First-principles data

S in fcc Rh: grain-boundary diffusion, Σ9 (221)[1-10] symmetric tilt by RPBE (remark: the same calculation in r2SCAN missed its lab check; may depend on the cell's width) -> activation energy difference relative to bulk diffusion, along the easiest direction -1.41 eV, effective boundary activation energy with segregation, Qgb + E_seg, minus the bulk activation energy (lowest-Q direction) -2.89 eV
Cu diffusion along the Σ11 (332)[1-10] symmetric tilt grain boundary in fcc Al by PBEsol (remark: the same calculation in r2SCAN missed its lab check; may depend on the cell's width) -> activation energy difference relative to bulk diffusion, along the easiest direction -0.76 eV, effective boundary activation energy with segregation, Qgb + E_seg, minus the bulk activation energy (lowest-Q direction) -1.26 eV
GB diffusion of Ga in the Σ5 (210)[001] symmetric tilt GB of fcc Cu by PBEsol (remark: the same calculation in r2SCAN missed its lab check; may depend on the cell's width) -> activation energy difference relative to bulk diffusion, along the easiest direction -1.16 eV, effective boundary activation energy with segregation, Qgb + E_seg, minus the bulk activation energy (lowest-Q direction) -1.38 eV
W diffusion along the Cu(111)/β-Si₃N₄(0001) coincidence interface, matched at 9:1 surface cells, rotated by 0°, Si3N4 strained by -0.3% and -0.3% by RPBE (remark: the same calculation in r2SCAN missed its lab check; an idealized interface; may depend on the cell's width) -> activation energy difference relative to bulk diffusion, along the easiest direction -0.38 eV, effective boundary activation energy with segregation, Qgb + E_seg, minus the bulk activation energy (lowest-Q direction) -1.03 eV
Bi diffusion along the coincidence interface of Rh(111) with O-terminated α-quartz SiO2(0001), matched at 13:4 surface cells, rotated by 13.9°, SiO2 strained by -1.5% and -1.5% by PBEsol (remark: the same calculation in r2SCAN missed its lab check; an idealized interface; metastable, as the host can rebuild around the defect; the defect probably lies lower away from the interface; may depend on the cell's width) -> activation energy difference relative to bulk diffusion, along the easiest direction -0.67 eV, effective boundary activation energy with segregation, Qgb + E_seg, minus the bulk activation energy (lowest-Q direction) -2.55 eV